{"compound": "thermal ALD cycle Mo(CO)6/purge/O3/purge/H2/purge for Mo growth on Mo(321)", "system": "doses: 10 Pa for 2 s then 100 Pa for 10 s then 100 Pa for 10 s, with 5 s purges", "method": "a mean-field microkinetic model on rev-vdW-DF2 (worse than guessing on published processes)", "remark": "this model missed its lab check; every site acts as a step edge in the model; the model has no sink for the precursor's carbon, so any that stays limits growth; saturation is unsure, as dense layers rebuild the surface; by-products leave only because the model's crowding weakens their binding; unlimited, CVD-like growth from an endless supply of gas, with solid C favoured", "net Mo GPC at 300 °C [atoms/nm²]": 53000, "net Mo GPC at 400 °C [atoms/nm²]": 15000}
{"compound": "thermal ALD of Mo3Si on Si-terminated Mo3Si(110) from MoBr4, then Si2Cl6, then H2", "system": "doses: 10 Pa for 2 s then 100 Pa for 10 s then 100 Pa for 10 s, with 5 s purges", "method": "a mean-field microkinetic model on rev-vdW-DF2 (worse than guessing on published processes)", "remark": "this model missed its lab check; growth from the precursor alone may be false; self-limited growth, off the film's composition; the amount may depend on the film's assumed reach", "net Mo GPC at 400 °C [atoms/nm²]": 4.2, "net Si GPC at 400 °C [atoms/nm²]": 0.69}
{"compound": "thermal atomic layer deposition of MoSi2 on the Si-terminated (10-11) surface of hexagonal MoSi2 using MoCl5 followed by Si2H6", "system": "doses: 10 Pa for 2 s then 100 Pa for 10 s, with 5 s purges", "method": "a mean-field microkinetic model on optB88-vdW//rev-vdW-DF2 (worse than guessing on published processes)", "remark": "this model missed its lab check; some by-products' volatility is assumed; saturation is unsure, as dense layers rebuild the surface; no growth of MoSi2; that may be false, as this functional puts deposition too far uphill; the amount may depend on the film's assumed reach", "net Mo GPC at 100 °C [atoms/nm²]": 0.00, "net Si GPC at 100 °C [atoms/nm²]": 0.00, "net Mo GPC at 200 °C [atoms/nm²]": 0.00, "net Si GPC at 200 °C [atoms/nm²]": 0.00}